Computed values

Within RPBE//r²SCAN+rVV10, the etch step HBr(g) → Br (on 1 Zr) + H (on 1 O) (HBr splitting its H-Br bond, starting over Zr and O) on hydroxylated monoclinic ZrO2(-111), with 2.3 terminal OH, 2.3 bridging OH and 2.3 H2O per nm² (1.33 nm² cell) (remark: not checked against measurements) is found to have a barrier height ΔE‡ above the adsorbed pre-reaction complex of 0.11 eV, an E(TS) − E(separated reactants) of 0.25 eV, an energy barrier for the reverse reaction of 1.01 eV and an overall forward barrier (maximum energy rise between any two states in reaction order) of 0.25 eV.
Within r²SCAN+rVV10, the reaction N-H* + Mn(EtCp)2 → N-Mn(EtCp)* + EtCpH (first ligand exchange) on β-Si3N4(0001) with 6.0 NH2 and 6.0 NH per nm² (1.50 nm² cell) (remark: this method missed its lab check on barriers; a higher saddle may lie on the way; a spin crossing wasn't calculated) is found to have a ΔE‡ (from the adsorbed state) of 1.47 eV and a reverse reaction barrier relative to the adsorbed product state of 0.33 eV.